First-principles data

Al2SeS [R3m] was studied in DD-RSH-CAM, where its calculated bandgap energy equals 2.34 eV.